{"formula": "the gas-phase ion-pair formation e⁻ + ZnMeF → ZnF⁻ + CH3⁺ + e⁻", "xc": "ωB97M-V//ωB97X-D3(BJ)", "remark": "not checked against measurements", "0 K thermochemical threshold energy [eV]": 11.05}
{"formula": "the gas-phase dissociative electron attachment e⁻ + Si(OMe)2(OEt) → Si(OMe)(OEt) + OCH3⁻", "xc": "ωB97M-V//ωB97X-D3(BJ)", "remark": "not checked against measurements", "0 K thermochemical threshold energy [eV]": 1.15}